Calculated properties

compound & symmetry & case & method & remark & result \\
\hline
4H-silicon carbide & #186 & C_Si-Cl_C, 4H polytype, charge +2, spin 1/2, on the hexagonal site of Si and the quasi-cubic site of C, about Cs symmetry, nucleus: C with 3 C at 1.56 to 1.57 Å, part of the defect and with the most spin & PBEsol on HSE06 geometries & - & ¹³C Fermi contact term a 60.7 MHz; anisotropic ¹³C HFC A_aniso (A∥ = A_iso + 2A_aniso) 48.3 MHz; ∫(ρ↑ − ρ↓) dV over the atom's Voronoi cell 0.450 electrons \\
cubic diamond (carbon) & - & Se_C, charge +1, spin 1/2, about Cs symmetry, nucleus: C with 4 C at 1.54 to 1.57 Å, 2.95 Å from the atom with the most spin, mean of 2 alike & r2SCAN on HSE06 geometries & in a test radical the isotropic part was over 25% off the all-electron value & ¹³C Fermi contact term a 41.1 MHz; anisotropic ¹³C HFC A_aniso (A∥ = A_iso + 2A_aniso) 1.00 MHz \\